Computed values

| compound | symmetry | functional | remark | result | experiment |
|---|---|---|---|---|---|
| kalininite (zinc thiochromite) | - | r²SCAN | with HSE06's ε∞ | highest phonon frequency as q → 0 including the nonanalytic term 394 1/cm | - |
| cubic zirconium dioxide | - | HSEsol | - | highest phonon frequency as q → 0 including the nonanalytic term 693 1/cm; LO(Γ) frequency 693 1/cm | zone-centre LO phonon 680 cm⁻¹ (fluorite) |
| orthorhombic neodymium gallate (NdGaO₃) | Pnma | r2SCAN+rVV10 | - | highest phonon frequency as q → 0 including the nonanalytic term 707 1/cm | - |
| pyrochlore yttrium dititanate | - | r2SCAN0 | - | highest phonon frequency as q → 0 including the nonanalytic term 821 1/cm | - |
| tetragonal silver thiogallate | - | r2SCAN, harmonic | - | highest phonon frequency as q → 0 including the nonanalytic term 390 1/cm | - |
| cubic cobalt(II) oxide | Fm-3m | r2SCAN+U | with HSE06's ε∞ | highest phonon frequency as q → 0 including the nonanalytic term 581 1/cm | zone-centre LO phonon 546 cm⁻¹ |
| orthorhombic magnesium ferrite (MgFe₂O₄) | Imma | vdW-DF3-opt2 | the same as without the splitting, since it is a metal in vdW-DF3-opt2 | highest phonon frequency as q → 0 including the nonanalytic term 619 1/cm | - |
| rhombohedral chromium tribromide | - | r2SCAN+rVV10 | with HSE06's ε∞ | highest phonon frequency as q → 0 including the nonanalytic term 314 1/cm | - |
| Sn4As3 | R-3m | optB88-vdW | the same as without the splitting, since it is a metal in optB88-vdW | highest phonon frequency as q → 0 including the nonanalytic term 163 1/cm | - |
| monoclinic Bi₂Mo₂O₉ | P2₁/c | HSE06+D3 | D3 may have made this false | highest phonon frequency as q → 0 including the nonanalytic term 966 1/cm | - |
| hexagonal gallium nitride | - | PBE+D3 | - | highest phonon frequency as q → 0 including the nonanalytic term 714 1/cm | zone-centre LO phonon 741 cm⁻¹ (E1, Raman) |
| tetragonal EuPd₂Si₂ | I4/mmm | HSEsol | the same as without the splitting, since it is a metal in HSEsol | highest phonon frequency as q → 0 including the nonanalytic term 353 1/cm | - |
| tetragonal ruthenium(IV) oxide (RuO₂) | P4₂/mnm | r2SCAN+D4 | the same as without the splitting, since it is a metal in r²SCAN+D4 | highest phonon frequency as q → 0 including the nonanalytic term 716 1/cm | - |
| orthorhombic palladium diselenide | - | optB88-vdW | the same as without the splitting, since it is a metal in optB88-vdW | highest phonon frequency as q → 0 including the nonanalytic term 243 1/cm | - |
| Ta4AlC3 | P63/mmc | rev-vdW-DF2 | the same as without the splitting, since it is a metal in rev-vdW-DF2 | highest phonon frequency as q → 0 including the nonanalytic term 713 1/cm | - |
| pyrophanite (manganese titanate) | R-3 | r2SCAN+rVV10 | with HSE06's ε∞ | highest phonon frequency as q → 0 including the nonanalytic term 774 1/cm | - |